crystal; system; functional; remark; result
polar orthorhombic Hf0.5Zr0.5O2 (space group Pca2_1) with 3.12% of the cations replaced by Sc and 3.12% by Ta; stress-free, one quasi-random Hf15Zr15ScTaO64 cell, uniform polarization reversal with oxygen crossing the cation planes, through Pbcm; r²SCAN+rVV10; -; "average relative displacement of anions and cations on polarization reversal 0.693 Å; path-averaged Z* per anion -2.03 e"
gas-phase dissociative ionization e⁻ + SiH2(NsBu2) → SiH2⁺ + NsBu2 + 2 e⁻; -; r²SCAN-D4//ωB97X-D3(BJ); not checked against measurements; thermochemical onset at 0 K 11.84 eV
amorphous In–Ga mixed oxide, In:Ga = 1:2 in at.%; -; HSE06; "a learned potential made the glass; this method's gaps are too narrow, to judge by measurements; larger cells give narrower gaps"; theoretical gap with band-tail states included 2.92 eV
bond scission of adsorbed BH2Cl that gives BH2* and Cl* on rhodium (111); -; RPBE//rev-vdW-DF2; -; "intrinsic activation energy of the surface step, from the adsorbed reactant 0.51 eV; transition-state energy referenced to the vapour-phase reactant -0.94 eV"
amorphous oxide of In and Zn in the atomic ratio 1:1; "In atom (neighbours O at 2.10, 2.16, 2.17, 2.20, 2.25 and 2.39 Å; nearest metal In at 3.01 Å; 2.65 Å from the defect) at interstitial H (charge 0; as H on metal; nearest metals Zn at 1.7 Å, In at 2.2 Å, Zn at 2.3 Å, In at 2.6 Å and Zn at 2.9 Å)"; r2SCAN; "a learned potential made the glass; the structure isn't a minimum in HSE06; this method's Ga and In couplings were 30 to 70% too small in two measured radicals; the isotropic part lacks core polarization; this form is never the stable one in HSE06"; "Fermi contact term for ¹¹⁵In -74.6 MHz; ¹¹⁵In hyperfine coupling tensor principal component (smallest in magnitude) -72.7 MHz; A_mid(¹¹⁵In) (hyperfine principal value of intermediate magnitude) -74.2 MHz; ¹¹⁵In hyperfine coupling tensor principal component (largest in magnitude) -76.9 MHz"
a-SiO2 functionalized with OH at 4.1 groups/nm²; "O atom (in C6H15O3Si; bonded to C and Si; one of 2 alike) of the adsorbed product of the step O-H* + Si(OEt)4 → O-Si(OEt)3* + EtOH, coverage 0.69 per nm²"; r²SCAN on r²SCAN+rVV10 geometries; "one small patch, and a learned potential made the glass; the surface is metastable, as it has a lower form; the product may have lower forms"; "Bader atomic charge q(O) in the electronic ground state -1.39 e; final-state Bader charge of O, including the core-hole charge -0.78 e; ΔN_Bader of the adsorbate (core-hole state minus ground state, overestimates charge transfer) 0.08; full span of initial-state O 1s XPS shifts within the set of like atoms (highest − lowest) 0.08 eV"
amorphous HfO2 with 6.7 OH per nm²; "reaction [C5H7O2]* + HfCp2Cl2 → Cl* + [C5H7O2]Hf(C5H5)2Cl* (HfCp2Cl2 = dichlorobis(cyclopentadienyl)hafnium) at a full inhibitor layer of acetylacetone (enol) (bound by Hacac + OH* → C5H7O2* + H2O; 3.3 per nm²), less one molecule per cell,, 1.19 nm² cell, gas at 10 Pa"; transition-state theory on r²SCAN+rVV10; "not checked against measurements; one patch of a glass that a learned potential made; with estimated vibrations"; "Arrhenius activation energy of the surface reaction starting from the adsorbed state at 250 °C 1.20 eV; log10 of the forward prefactor in s⁻¹ at 250 °C, with the adsorbed state as the initial state 13.4; log10 of the forward rate constant from the adsorbed state (s⁻¹) at 250 °C 1.8; log10(k_rev/s⁻¹) at 250 °C 7.3; base-10 logarithm of the per-site forward rate in s⁻¹ at 250 °C, assuming no reverse reaction -6.3"
orthorhombic Pbca (antipolar) Hf0.5Zr0.5O2 doped with Si at a 6.25% cation-site fraction and made O-deficient by uncompensated vacancies on 3.12% of O sites; stress-free, one quasi-random Hf15Zr15Si2O62 cell; r²SCAN+rVV10; -; "effective coordination number (ECN) of O 3.2; d_mean(O), bond length 2.098 Å"
Co–PF3 bond cleavage in adsorbed Co(PF3), giving Co* + PF3*, on Co(0001); -; r²SCAN+rVV10//rev-vdW-DF2; "this method puts whole depositions too far uphill; a bond is so stretched that an adsorbate may be little more than its pieces; a ligand is bound by another atom than usual"; reaction energy E_rxn, non-interacting separate adsorbates -0.09 eV
the reaction RuH2(PF3)3* → RuH(PF3)3* + H* on Al-terminated RuAl(100); -; rev-vdW-DF2; this method puts whole depositions too far uphill; reaction energy E_rxn, non-interacting separate adsorbates -0.89 eV
bond scission of adsorbed HCO that gives CO* and H* on molybdenum (110); -; optB88-vdW//rev-vdW-DF2; not checked against measurements; reaction energy E_rxn, non-interacting separate adsorbates -0.10 eV
amorphous InGaZnO4 of low density (5.53 g/cm³); "O atom (bonded to 3 In and 1 Ga; 3.32 Å from the defect) at an O vacancy holding one H (charge +1; as H on metal; the missing O was bonded to 4 In; nearest metals In at 2.2 Å, In at 2.3 Å, In at 2.5 Å, In at 2.5 Å and Ga at 3.5 Å)"; r2SCAN; "such values missed their lab check; a learned potential made the glass"; "¹⁷O quadrupole coupling C_Q (eQV_zz/h) -1.68 MHz; asymmetry parameter of the nuclear quadrupole interaction 0.20"
[Si(C2H4NO2)2(OH)2] in water; "octahedral, singlet, ligand bound by 2 amine N and 2 carboxyl O; ligand, in any protonation state: glycinate"; ωB97M-V/SMD//B3LYP-D4 with no outer waters; -; "q_IAO(Si) 1.79 e; mean intrinsic atomic orbital charge per glycinate ligand -0.34 e; mean IAO fragment charge per hydroxido ligand -0.55 e; max q_IAO(H) 0.398 e"
O-covered W(110) at a coverage of 7.1 O atoms/nm², starting from the clean surface; 0.85 nm² cell; r²SCAN+rVV10; -; "q_W from Bader analysis before modification, averaged over surface W that will bond to 1 added O -0.07 e; ⟨q_Bader⟩ after modification, surface W coordinated by 1 added O 0.37 e; initial mean bond distance to back-bonded W neighbors, intact bonds, for surface W that takes up 1 added O 2.717 Å; mean interatomic distance along intact W–W back bonds in the modified surface, for surface W binding 1 added O 2.725 Å"
the aqueous cleavage of the Si-N bond of Si(NH2)3-N(SiH3)2 (a cluster model of silicon nitride) by water (helped by NH3); 3 further explicit waters, etchant at 1 mol/L, associative path; ωB97M-V/C-PCM//B3LYP-D4; "this method missed its lab check; in ωB97M-V/SMD it lies below a neighboring minimum, so is no barrier from that side"; Gibbs energy ΔG of transition state 3 (involving 2 hydrogen transfers) at 25 °C referenced to the reactants at infinite separation 53.0 kJ mol⁻¹
gas-phase reaction Zr(N(CH3)2)4 + SiH3NHSiH3 → Zr(N(SiH3)2)(N(CH3)2)3 + HN(CH3)2; "second reactant: a molecular model of an imide bridge; surface modeled: silicon nitride"; transition-state theory with Eckart tunneling on r²SCAN-D4//ωB97X-D3(BJ); "not checked against measurements; overstated, as the saddle lies below the reactants"; "common logarithm of the high-pressure limiting rate coefficient in cm³ molecule⁻¹ s⁻¹ at 100 °C -15.7; common logarithm of the high-pressure limiting rate coefficient in cm³ molecule⁻¹ s⁻¹ at 200 °C -15.8; common logarithm of the high-pressure limiting rate coefficient in cm³ molecule⁻¹ s⁻¹ at 300 °C -15.8; common logarithm of the high-pressure limiting rate coefficient in cm³ molecule⁻¹ s⁻¹ at 400 °C -15.7"